DFT results

1. LuBiO4 in P2/c: r²SCAN calculated band gap 0.95 eV
2. B2Al2NAs3 in C2: MS1 hole effective mass (harmonic mean over directions) 0.264 m0
3. Ca2MgNi2 in Immm: HSE (remark: without LO-TO splitting) ω_max(Γ) 246 cm^-1
4. Mg3Mn2HgSe6 in P3m1, on the lattice of Mg3Mn2HgS6: r2SCAN+rVV10 total magnetic moment per atom 0.83 μB/atom